Computed values

[r2SCAN meta-GGA] CsFeI3 (space group C2/m) (remark: doubtful): mean electron mass = 3.91 m_e
[DFT (PBEsol)] Pb4Bi2IBr (space group P2/m): volume = 35 Å³/atom